Within DFT-PBEsol, rhombohedral In2Tl2Al3P7 (#160) (remark: doubtful: the gap is so narrow that the bands may be inverted) is found to have an average electron effective mass of 0.04 m_e. Within BEEF-vdW, M'-lutetium orthotantalate (ε_biax = +2% in the (100) plane) is found to have an average electron effective mass of 2.19 m_e. 3R-silver indium oxide was studied in DFT (LDA) (remark: doubtful: the gap is so narrow that the bands may be inverted), where its average electron effective mass equals 0.28 m_e. Within rVV10, rhombohedral COSe (#160) (at 2 GPa) (remark: doubtful) is found to have an average electron effective mass of 1.15 m_e. monoclinic Na2LaSbTe3S (#6) was studied in DFT (r2SCAN) (remark: doubtful), where its average electron effective mass equals 0.28 m_e. Within DFT (r2SCAN), Y2SnTe4 (Cm) (at 1 GPa) is found to have an average electron effective mass of 0.37 m_e. monoclinic ordered Mg0.5Hg0.25Zn0.25Se0.75S0.25 (#8) (at 4.5 GPa) was studied in DFT (r2SCAN), where its average electron effective mass equals 0.18 m_e. Within DFT-PBEsol, monoclinic Li5RuO4 (#12) (remark: doubtful: the gap is so narrow that the bands may be inverted) is found to have an average electron effective mass of 1.79 m_e. Within LMBJ, monoclinic hafnium(IV) oxide is found to have an average electron effective mass of 1.54 m_e. monoclinic C3Br3N3 (#15) (using the C3Cl3N3 cell parameters) was studied in r2SCAN+D3(BJ), where its average electron effective mass equals 1.52 m_e. monoclinic ordered In0.5Ga0.5S0.25Se0.75 (#6) (ε_biax = -1.2% in the (001) plane) was studied in rev-vdW-DF2, where its average electron effective mass equals 0.12 m_e. Within TASK, monoclinic Mg4CdSnS6 (#10) is found to have an average electron effective mass of 0.39 m_e. Within DFT (r2SCAN), monoclinic yttrium zirconate (Y2Zr2O7) (#12) is found to have an average electron effective mass of 0.51 m_e. Within AM05, trigonal Mg3Zn3Se4Te2 (#156) (using the Mg3Cd3Se4Te2 cell parameters) is found to have an average electron effective mass of 0.12 m_e. trigonal ZrSiC2 (#156) (ε_biax = -0.75% in the (0001) plane) was studied in revTPSS (remark: doubtful: the gap is so narrow that the bands may be inverted), where its average electron effective mass equals 0.30 m_e. rhombohedral SrSnZr2O6 (#146) was studied in hybrid DFT (HSE06), where its average electron effective mass equals 2.00 m_e.